- amorphous SiO2 slab with a surface OH density of 4.1 nm⁻² bearing the O-Ru(CO)3(tmm·H)* species from addition of Ru(tmm)(CO)3 to O-H*, H2 adsorbed, 1.45 nm² cell: HSE06-D3(BJ)//r²SCAN+rVV10 (remark: not checked against measurements; one patch of a glass that a learned potential made; the slab has a lower form) non-dissociative adsorption energy (negative if bound) -0.11 eV